formula & system & functional & remark & segregation energy from its most stable site in bulk Al3Sc (negative if bound) (mean per solute atom) [eV] \\
\hline
S at the asymmetric 35.4° grain boundary (1 -4 1)/(-11 -4 5) (Σ27) in L12 Al3Sc & lowest arrangement found, 1.88 solute atoms per nm² & RPBE & not checked against measurements; the solute changed the boundary's structure; a lower structure may exist & -3.41 \\